First-principles data

When Ti2W7N10 (P4/mbm) (no spin) is calculated with r2SCAN meta-GGA, the computed band gap is 0.0 eV.
When Be2Au4O5(OH)3F3 (P2_1/m, no. 11) is calculated with r2SCAN+rVV10, the formation energy is -1.2 eV/atom.
We ran HSE06 hybrid DFT on Mo4S35 (P-1, no. 2) and found that its computed band gap is 1.5 eV.
When the (001) IrPt surface (P4/nmm, no. 129) is calculated with r2SCAN meta-GGA, the adsorption energy of H2O by r2SCAN is -0.43 eV.
We ran r2SCAN meta-GGA on the (231) Pt4Zn surface (I4/m, no. 87) and found that its work function is 5.2 eV.
We ran r2SCAN0 on Cs2Y3BO4N2 (R-3m) and found that its formation energy is -2.5 eV/atom.
When Cr2VO5 (Cmcm) is calculated with r2SCAN meta-GGA, the computed least direct gap is 0.63 eV.
When ScZr23N32 (Pm, no. 6) is calculated with r2SCAN meta-GGA, the bulk modulus is 204 GPa.
We ran HSE06 hybrid DFT on SrBiSbO6 (P312, no. 149) and found that its formation energy is -1.6 eV/atom.
We ran r2SCAN meta-GGA on Hf2ZrOs3Ir3Al3 (P3m1, no. 156) and found that its shear modulus is 132 GPa and its Young's modulus is 335 GPa.
When LaIrBr (P-3m1, no. 164) is calculated with r2SCAN meta-GGA, the density is 7.58 g/cm³, the energy above competing phases is -26 meV/atom, the cohesive energy is 5.63 eV/atom and the states at Fermi level is 0.23 per eV per atom.
When Zr4C3As (P6_3/mmc, no. 194) is calculated with r2SCAN meta-GGA, the net magnetic moment is 0.0 μB/atom.
When MgGa2Te4 (I-4) is calculated with r2SCAN with spin-orbit coupling, the linear coefficient of the conduction edge's spin splitting in r2SCAN is 0.08 eV Å, the share of Rashba's pattern in the conduction edge's spins in r2SCAN is 0.00 %, the share of the conduction edge's spins on one axis in r2SCAN is 50 %, the overall share of the conduction edge's spins on one axis in r2SCAN is 50 % and the valley splitting of the valence edge in r2SCAN is 0.000 meV.
When Li2CuI3 (Cmc2_1, no. 36) is calculated with HSE06 hybrid DFT, the computed band gap is 4.2 eV.
When the (10-1) surface of GaAlS3 (Cc) is calculated with r2SCAN+rVV10, the surface energy is 0.7 J/m2.
When Mg3Zr4N7 (C2/m, no. 12) is calculated with r2SCAN meta-GGA, the shear modulus is 152 GPa and the Young's modulus is 368 GPa.